With PBE0@PBE, we obtain for HfGeO₄ (space group Pmmm) a calculated smallest direct gap of 3.413 eV. Calculations on ZnO (space group P42/mnm) (at 6 GPa) with GW (G₀W₀@PBEsol) yield a calculated band gap of 2.08 eV. Experimentally, ZnO (adamantine, P63mc) at ambient pressure has a band gap of 3.3 eV (300 K). With PBE+D3(BJ), we obtain for Sn₄S₅Se₃ (space group P3m1) (+0.8% (0001) biaxial strain) an energy relative to the unstrained cell of 1.201 meV/atom and a mean in-plane stress, positive in tension of 1.042 GPa. With vdW-DF, we obtain for ZrMoGeSi₃ (space group Amm2) a volume of 16.3 Å³ per atom. With GFN1-xTB (tight binding), we obtain for a nanosheet of zirconium sulfide (ZrS₂) (uniaxial Δa/a0 = +2%, with a the shortest lattice vector) a calculated smallest direct gap of 1.086 eV. With GGA-PBE, we obtain for thallium aluminum antimonide (TlAlSb₂) (space group P4̄m2) a shear modulus (Hill average) of 19.40 GPa, a Young's modulus (Hill average) of 49.72 GPa, an elastic constant C11 of 67.40 GPa, an elastic constant C12 of 19.11 GPa, an elastic constant C13 of 28.37 GPa and an elastic constant C33 of 55.04 GPa. With PBE+D3+SOC, we obtain for cesium copper sulfide (CsCu₃S₂) (space group P3̄m1) (-3% strain applied along the [11̄00] axis) a calculated smallest direct gap of 1.825 eV. With GGA-PBEsol, we obtain for cubic perovskite KNiF₃ (-0.8% (001) biaxial strain) (remark: doubtful) a volume of 12.2 Å³ per atom. With SevenNet-0 (machine-learned potential), we obtain for gamma TiAl a lowest optical phonon at the zone centre (negative if imaginary) of 210.7 cm⁻¹. With MACE-MPA-0 (machine-learned potential), we obtain for barium lead niobium oxide (BaPbNb₂O₆) (space group P4mm) a bulk modulus of 156 GPa. Calculations on palladium germanide (Pd₂Ge) (space group P6₃/mmc) with PET-MAD-S 1.6 (machine-learned potential) yield a volume of 14.9 Å³ per atom. Calculations on MgBiSbSe₄ (space group C2/m) (-1% strain applied along the [100] axis) with GGA-PBE (remark: doubtful: the differences between the cells may be largely numerical noise or rounding) yield a hole mass (harmonic mean over directions) of 1.049 m_e.